Computed values

crystal & theory & d_TS(ad–C), shortest, lowest-barrier hop [Å] & transition-state height above the clean surface's topmost atom, for the lowest-barrier hop [Å] & QTAIM (Bader) charge at the saddle point of the lowest-barrier hop [e] & abs(μ_spin) on the adatom (Hirshfeld, easiest-hop saddle) [Bohr magnetons] \\
\hline
isolated Co adatom on graphene under 3% biaxial tensile strain & r2SCAN+rVV10 & 2.03 & 1.98 & 0.30 & 2.76 \\
single Zn adatom on clean TiC(100) & r2SCAN+rVV10 & 2.97 & 2.53 & 0.01 & 0.00 \\